Sc2AgGa (space group Fm-3m, #225)
functional: rMS-RPBEl
density of states within about 0.4 eV of the Fermi level: 0.712 states/eV per atom

NdTeCl, (001) film, about 8 Å thick
functional: DFT-HSE06
remark: doubtful: this k-mesh is coarse for a metal
ionization energy: 6.41 eV

HgZn2Te3 (space group Cc, #9), (010) surface plane, 13.2 Å slab
functional: DFT-HSE06
theoretical smallest direct gap: 1.854 eV

Ti4CuGaN2 (space group P-6m2), (11-20) surface, 5.9 Å film
functional: DFT (LDA)
work function: 3.29 eV

Ta3V4Sn (space group P4/mmm), neutral Ta vacancy (site 3 of 3), 32-atom cell, from the pure elements
functional: DFT-HSE06
remark: doubtful: it includes the strain energy of another functional's geometry
formation energy: 2.90 eV

ZnO (space group R3m, #160), neutral Zn vacancy defect (site 3 of 3), periodic cell with 24 atoms
functional: optB88-vdW
remark: doubtful: the moment doesn't fit the electron count, so bands are partly filled on this k-mesh
net spin moment of the cell: 1.802 μB
largest spin moment on one atom: 0.296 μB

rocksalt GdP
functional: LDA (VWN)
magnetic moment: 3.49 μB per atom

Sr2Si2S3O3 (space group Fmmm, #69)
functional: DFT-PBEsol
remark: doubtful: the cell and its end members may not have kept one structure
energy of mixing from SrSiO3 and SrSiS3 in the Pm-3m structure: 249.5 meV/atom

Y2CI2 (space group P-3m1, #164), two-dimensional (2D) nanosheet, 2-layer slab
functional: optB86b-vdW
hole mass (harmonic mean over directions): 0.345 m_e

Pd (space group R-3m)
functional: DFT-r2SCAN
density of states within about 0.2 eV of the Fermi level: 2.183 states/eV per atom
mean Fermi velocity: 2.376 10⁵ m/s

MoCu5 (space group P4/mmm), (110) surface, 5.4 Å film
functional: DFT-r2SCAN
remark: doubtful
density of states within about 0.2 eV of the Fermi level: 0.667 states/eV per atom

Sr4SnO6 (space group R-3c), neutral H interstitial, 44-atom cell, from the pure elements
functional: MACE-MPA-0 (machine-learned potential)
formation energy: -0.11 eV